DFT results

Compound, Space group, Case, Theory, Remark, Result
ordered Ba0.75Sr0.25Mg, P4/mmm, -, HSEsol, -, DOS near E_F (about ±0.4 eV) 0.826 states/eV per atom
YHfPt6, P4/mmm, -, BEEF-vdW, -, DOS near E_F (about ±0.4 eV) 0.516 states/eV per atom
Mo2VO6, P42/mnm, "neutral Mo-on-V antisite, 36-atom cell", r2SCAN+rVV10, -, DOS near E_F (about ±0.4 eV) 0.378 states/eV per atom; electron spin polarization in an energy window around E_F 19.20 %; M_tot per cell 7.366 μ_B; maximum local spin moment 1.311 μ_B
Fe1 O6 Sn2 Zn1, R3, "Ga-on-Fe substitution, substitution level 1/4", r²SCAN, "doubtful: the cells may differ in a second way, such as a distortion that only some of them made, so their differences needn't come from the stated change", DOS near E_F (about ±0.4 eV) 0.074 states/eV per atom; electron spin polarization in an energy window around E_F -52.58 %; M_tot per cell 11.94 μ_B; maximum local spin moment 3.502 μ_B
In6 Zr1, Fm-3m, "Mg-on-In substitution, substitution level 1/24", GGA-PBEsol, -, DOS near E_F (about ±0.4 eV) 0.512 states/eV per atom
Hf1 V3, Fm-3m, -, PBEsol+SOC, -, DOS near E_F (about ±0.4 eV) 1.766 states/eV per atom
Ca3 La1 Sr2 Te6, C2/m, -, HSE, -, DOS near E_F (about ±0.4 eV) 0.219 states/eV per atom
Pd9Sn2Pb, P-3m1, -, SCAN+rVV10, -, "DOS near E_F (about ±0.4 eV) 0.448 states/eV per atom; energy of mixing ΔE_mix (reference states: Pd3Sn and Pd3Pb, both in space group Pm-3m) 2.147 meV atom⁻¹"
C6 Ta4 Ti1 W1, P3m1, -, GGA-PBEsol, -, DOS near E_F (about ±0.4 eV) 0.311 states/eV per atom
half-Heusler MgPtSn, -, "neutral vacant Pt site, 24 atoms per supercell", optB86b-vdW, -, DOS near E_F (about ±0.4 eV) 0.435 states/eV per atom
Nb3Mo, Fm-3m, "Mn substituting for Mo, 1 in 8", GGA-PBEsol, -, DOS near E_F (about ±0.4 eV) 1.042 states/eV per atom
Pt1 Te2 Ti6, P-62m, -, r2SCAN+SOC, -, DOS near E_F (about ±0.4 eV) 0.750 states/eV per atom
As1 Nb2 Ti1, P1, "neutral vacant Nb site (14-fold site), 32 atoms per supercell", optB88-vdW, -, DOS near E_F (about ±0.4 eV) 0.902 states/eV per atom
BaScP2O8, P-3m1, "neutral P vacancy, 36-atom cell", r2SCAN+SOC, -, DOS near E_F (about ±0.4 eV) 0.577 states/eV per atom
cubic Laves phase LaAl2, Fd-3m, -, HSE, -, DOS near E_F (about ±0.4 eV) 0.446 states/eV per atom
Cu2PdGeSe4, I-42m, "Cl substituting for Se, 1 in 16", DFT-LDA, -, DOS near E_F (about ±0.4 eV) 0.485 states/eV per atom
Ca1 Ge2 Pd1 Pt1, I-4m2, "Ni-on-Pd substitution, substitution level 1/5", r²SCAN, -, DOS near E_F (about ±0.4 eV) 0.480 states/eV per atom
Mn3 Pd12 Sb1, P4/mmm, "neutral vacant Pd site (site 4 of 5), 32 atoms per supercell", BEEF-vdW, -, DOS near E_F (about ±0.4 eV) 0.719 states/eV per atom; electron spin polarization in an energy window around E_F 4.71 %; M_tot per cell 27.31 μ_B; maximum local spin moment 4.000 μ_B
Al1 Fe1 Hf1 Pd1, I-4m2, "Pb-on-Al substitution, substitution level 1/8", GGA-PBEsol, -, DOS near E_F (about ±0.4 eV) 0.574 states/eV per atom; M_tot per cell 0.000 μ_B; maximum local spin moment 1.415 μ_B
Ba1 Ni2 Sb1 Sn1, P4/nmm, -, HSE, -, DOS near E_F (about ±0.4 eV) 0.470 states/eV per atom
B2 V1 W2, P4/mbm, "Ga-on-B substitution, substitution level 1/12", MS0, -, DOS near E_F (about ±0.4 eV) 0.416 states/eV per atom
Cu2 O4 Sc1, I41/a, "neutral H interstitial, 28 atoms per supercell", r²SCAN, -, DOS near E_F (about ±0.4 eV) 0.196 states/eV per atom; electron spin polarization in an energy window around E_F 83.97 %; M_tot per cell 5 μ_B; maximum local spin moment 0.596 μ_B
Al3 Sc1 Zr12, P4/mmm, "neutral vacant Zr site (site 1 of 5), 32 atoms per supercell", GGA-PBEsol, -, DOS near E_F (about ±0.4 eV) 1.079 states/eV per atom
Al4 Co2 Cu1 Ru1, P4/mmm, "Ni-on-Co substitution (site 1 of 2), substitution level 1/8", r²SCAN, -, DOS near E_F (about ±0.4 eV) 0.313 states/eV per atom
Nb4 Ta3, I4/mmm, "W-on-Ta substitution (site 1 of 2), substitution level 1/15", HSE, -, DOS near E_F (about ±0.4 eV) 1.114 states/eV per atom
Ca4Nb4Sn3Ge, Amm2, -, vdW-DF2, -, DOS near E_F (about ±0.4 eV) 0.638 states/eV per atom
Mg1 Pd1 Zn1 Zr1, F-43m, "neutral Zr-on-Mg antisite defect, 32 atoms per supercell", HSE, "doubtful: the average over energy may be far from the value at the Fermi level itself, and can even change the other way", DOS near E_F (about ±0.4 eV) 0.373 states/eV per atom
C2 Hf1 N3 Ti4, R3m, "neutral vacant Hf site, 40 atoms per supercell", HSE, -, DOS near E_F (about ±0.4 eV) 0.208 states/eV per atom
Cu1 In1 Sc1, P63/mmc, "neutral vacant In site, 36 atoms per supercell", BEEF-vdW, -, DOS near E_F (about ±0.4 eV) 0.714 states/eV per atom
Zr3IrRh2Zn3, P31m, "neutral N interstitial, 27-atom cell", GGA-PBEsol, -, DOS near E_F (about ±0.4 eV) 0.654 states/eV per atom
C1 Ni1 Ti1, P-62m, -, r²SCAN, "doubtful: the average over energy may be far from the value at the Fermi level itself, and can even change the other way", DOS near E_F (about ±0.4 eV) 0.473 states/eV per atom
hexagonal close-packed ruthenium, -, -, r²SCAN, -, DOS near E_F (about ±0.4 eV) 0.790 states/eV per atom